Formula, Space group, System, Functional, Remark, Result
Zr2VSe6, "R-3, #148", "two-dimensional (2D) nanosheet, 2-layer", r2SCAN+D3(BJ), "doubtful: the run may have ended in a false, metastable or unconverged electronic or spin state", cleaving energy 0.42 J m-2
YSc2S3, "P-3m1, #164", -, PBEsol, -, volume per atom 18.1 Å³/atom
Sr2Ag2ZrS5, "C2/m, #12", "neutral Zr-on-Sr antisite defect, 30-atom host supercell", HSE06, doubtful, calculated largest gap near EF 0.896 eV
SrAl2H2, P-3m1, "(11-20) surface, 9.0 Å film", r²SCAN, -, electronic density of states near the Fermi level (within about 0.2 eV) 0.371 states/eV per atom
Y3RuI3, "P2_1/m, #11", "substitutional Ta on the Y site (12-fold site), site fraction 1/12", B3LYP, "doubtful: the moment doesn't fit the electron count, so bands are partly filled on this k-mesh", total spin magnetic moment of the cell 1 μB; maximum local spin moment 0.636 μB
Rh5Cu, C2/m, -, PBEsol, -, bulk modulus 269 GPa
BaIn4Sb2, "C2/m, #12", "neutral Sb self-interstitial, 28-atom host supercell", PBEsol, -, electronic density of states near the Fermi level (within about 0.4 eV) 0.370 states/eV per atom
In3Se3S, "R-3m, #166", -, PET-MAD-S 1.6 (machine-learned potential), -, formation energy per atom -0.64 eV/atom